DFT results

When the (001) surface of CoNi2Al2 (I4/mmm) (14.4 Å film) is calculated with HISS, the WF is 4.7 eV.
We ran HSE on GeHfTi (I4/mmm, tetragonal) and found that its calculated band-gap energy is 0.0 eV.
When a lead dopant on a silver site in Ag3AuSe2 (R32, rhombohedral) (1 of 12 replaced) is calculated with r²SCAN, the unit cell dimension a is 7.517 angstrom, the c-axis lattice parameter is 8.640 angstrom, the ⟨d_NN⟩ (dopant site, 8-fold coordination) is 3.068 angstrom and the relative change in mean atomic volume is 3.969 %.
When Cs2H6Si (11-20) (P-3m1, trigonal) (film 5.7 angstroms in thickness) is calculated with EV93, the EA is 1.8 eV.
When a silver dopant on a lead site (site 1 of 2) in NbO6Pb2Zr (R3m, rhombohedral) (1 of 8 replaced) is calculated with r²SCAN+SOC (remark: doubtful: it includes the strain energy of another functional's geometry), the ΔE_sub is -0.2 eV.
We ran optB88-vdW on a tin dopant on a silicon site (next to 3 Pt and 6 Zr) in PtSiZr (P31m, trigonal) (1 of 9 replaced) (remark: doubtful: it includes the strain energy of another functional's geometry) and found that its ΔE_sub is 1.5 eV.
When a neutral gold-on-bismuth antisite in Au2BiIn (Pmmn, orthorhombic) (32-atom supercell, referenced to the pure elements) is calculated with vdW-DF3-opt2 (remark: doubtful: it includes the strain energy of another functional's geometry), the defect formation energy is 0.5 eV.
We ran HSE on a potassium dopant on a strontium site in O8Sr6Ti (Fm-3m, cubic) (1 of 12 replaced) (remark: doubtful: it includes the strain energy of another functional's geometry) and found that its ΔE_sub is 5.0 eV.
When H4PdRb2 (1 0 0) (P42/mnm, tetragonal) (film 11.6 angstroms in thickness) is calculated with r²SCAN, the surface energy σ is 0.2 J m-2.
We ran r²SCAN on a slab cut parallel to the (110) plane of RuV (~13 Å thick, outermost Ru replaced by Cu) and found that its calculated band-gap energy is 0.0 eV.
We ran r²SCAN on chromium tetraboride (Pnnm, orthorhombic) and found that its Debye temperature derived from elastic moduli is 1353 K.
When a hafnium dopant on a scandium site in wolframite-type scandium tantalate (P2/c, monoclinic) (1 of 4 replaced) is calculated with HSE (remark: doubtful: it includes the strain energy of another functional's geometry), the ΔE_sub is 2.0 eV.